Calculated properties

Cleavage fracture on (0001) planes in SiC (P63mc) (w-structure, fracture between planes separated by 1.90 Å, exposing Si on one side and C on the opposite side) was studied in r2SCAN meta-GGA, where its density of broken bonds equals 12.2 per nm² and its longitudinal elastic stiffness along the plane's normal equals 578 GPa.
Cleavage fracture on (100) planes in IrSi (Pnma) (MnP-type, b < a < c, cleaved between atomic layers 0.76 Å apart, both faces Si-terminated) was studied in r2SCAN meta-GGA, where its density of broken bonds equals 39.3 per nm² and its longitudinal elastic stiffness along the plane's normal equals 501 GPa.